{"compound": "Cs4WSO6", "space_group": "P3", "method": "HSE06@PBE", "calculated band gap [eV]": 3.53}